{"compound": "Sr2TiO4 in the Ruddlesden-Popper structure", "system": "coherently strained (001) film, biaxial ε∥ = -0.5%, I4/mmm symmetry", "method": "r2SCAN+rVV10", "remark": "not checked against measurements", "strain energy relative to the stress-free cell [meV per formula unit]": 4.2, "mean in-plane stress (positive if tensile) [GPa]": -1.5}
{"compound": "rutile-type TiO2 with 3 Hf substituted for Ti per 8 formula units", "system": "one fully relaxed SQS cell, Imm2, axes of the ideal rutile cell, a ≤ b", "method": "PBEsol on r2SCAN+rVV10 geometries", "remark": "not checked against measurements", "mean Born effective charge of O along a [e]": -2.84, "mean Born effective charge of O along b [e]": -2.84, "mean Born effective charge of O along c [e]": -3.47}
{"compound": "amorphous SiO2 with 4.1 OH per 100 Å² of surface", "system": "reaction O-[C6H15Si]* + MoCl5 → O-MoCl4* + [C6H15Si]Cl at a full inhibitor layer of (tert-butyl)(dimethylamino)dimethylsilane (bound by SiMe2(tBu)(NMe2) + H* → SiC6H15* + C2H7N; 2.1 per nm²), less one molecule per cell,, 1.45 nm² supercell", "method": "r2SCAN+rVV10", "remark": "one patch of a glass that a learned potential made; the slab has a lower form", "Bader charge of the reacting O atom at the transition state [e]": -1.45, "Bader charge of the reacting Si atom at the transition state [e]": 2.72, "Bader charge of the reacting Mo atom at the transition state [e]": 2.22, "Bader charge of the reacting Cl atom at the transition state [e]": -0.55}
{"compound": "gaseous (1,3-cyclohexadiene)(methylcyclopentadienyl)iridium (Ir(MeCp)(chd))", "system": "C atom (bonded to H, 2 C and Ir; C-C 1.42 to 1.43 Å, C-Ir 2.27 Å; one of 2 alike), isolated, in vacuum", "method": "r2SCAN on r2SCAN+rVV10 geometries", "Bader charge of C (ground state) [e]": -0.15, "Bader charge of C (with the core hole, counting its charge) [e]": -1.24}
{"compound": "neutral Cr atom interacting with a neutral W atom in vacuum", "system": "lowest state found, E(AB) − E(A) − E(B)", "method": "scalar-relativistic PBE0", "remark": "not checked against measurements; lacks spin-orbit coupling, which matters here", "interaction energy (1 Å apart) [eV]": 120.9, "interaction energy (1.1 Å apart) [eV]": 69.58, "interaction energy (1.2 Å apart) [eV]": 39.11, "interaction energy (1.3 Å apart) [eV]": 21.03, "interaction energy (1.4 Å apart) [eV]": 10.59, "interaction energy (1.5 Å apart) [eV]": 4.851}
{"compound": "Pt", "space_group": "Fm-3m", "system": "free-standing 1.76 nm thick (100) film, 9 ML thick", "method": "PBEsol + non-self-consistent spin-orbit coupling", "density of states at the Fermi level [states/(eV atom)]": 1.93}
{"compound": "a regular O atom near the interface of amorphous Al2O3 on amorphous InGaZnO4", "system": "0.2 Å into the amorphous InGaZnO4 from interface 1, total charge +1, reaction: O-H → H on another O, sought towards the channel's middle", "method": "hybrid DFT (HSE06)", "remark": "one path at one site in one model; not checked against measurements", "forward barrier [eV]": 0.11, "reverse barrier [eV]": 0.34, "reaction energy (final less initial state) [eV]": -0.22}
{"compound": "gaseous GaPhCl2", "method": "PBE0-D3(BJ)", "Ga-C distance (centre to ligand) [Å]": 1.916, "Ga-Cl distance (centre to ligand) [Å]": 2.128, "intrinsic atomic orbital charge on the central Ga [e]": 0.83, "Bader charge on the central Ga [e]": 1.49}
{"compound": "Ru", "space_group": "P63/mmc", "system": "Cd on Ru's site at the top of the slip by 1/3[-12-10] on (10-10)", "method": "DFT (r2SCAN)", "remark": "not checked against measurements; the reference site may not be converged", "segregation energy (on the site nearest the fault plane, negative if bound) [eV]": -0.725}
{"compound": "isolated slab of 8 cation layers cleaved from bulk rutile TiO2 (P42/mnm) along the (100) plane", "system": "no adsorbates", "method": "HSE06 on r2SCAN+rVV10 geometries", "remark": "not checked against measurements; these methods wrongly put other TiO2 phases below rutile", "energy relative to the bulk rutile (P42/mnm) phase [meV per cation]": 162.0}
{"compound": "hydroxylated α-Al2O3(0001) surface with 15.3 bridging OH groups per nm²", "system": "Cl atom (bonded to Ge; accepting 2 H bonds from O; one of 2 alike) of intact adsorbed GeCl2, coverage 0.73 × 10¹⁴ cm⁻²", "method": "r2SCAN ΔSCF on r2SCAN+rVV10 geometries", "remark": "its lab check passed, but had no case like this", "core-level Cl 2p3/2 binding energy (from the vacuum level of the adsorbate-free surface, calibrated to one measured line) [eV]": 202.77}
{"compound": "aqueous cleavage of the Si-O bond of Si(OH)3-OPO(OH)2 (a cluster model of phosphosilicate glass) by HF with H3O⁺", "system": "explicit solvation by 3 extra waters, 1 molar etchant in preassociated form, associative channel", "method": "DLPNO-CCSD(T)/CBS//B3LYP-D4 plus ωB97M-V/SMD solvation", "remark": "this method missed its lab check", "Gibbs energy barrier at 25 °C (largest rise from the reactants or any minimum reached first) [kJ/mol]": 39.9, "log10 of the Eyring rate per bond in s⁻¹ (25 °C, 1 mol/L of preassociated etchant)": 5.8}